thermal ALD of Ru on Ru(10-15) from Ru(dmpd)2, then HCOOH, doses: 10 Pa for 2 s then 100 Pa for 10 s, with 5 s purges, dmpd: 2,4-dimethylpentadienyl / a mean-field microkinetic model on r2SCAN+rVV10//rev-vdW-DF2 (worse than guessing on published processes) (remark: this model missed its lab check; every site acts as a step edge in the model; the precursor already loosens a ligand as it lands; the model has no sink for the precursor's carbon, so any that stays limits growth; no growth of Ru, with solid C favoured; that may be false, as this functional puts deposition too far uphill) / net areal density of Ru atoms added per cycle at 100 °C: 0.026 atoms/nm² / net areal density of Ru atoms added per cycle at 200 °C: 0.0059 atoms/nm²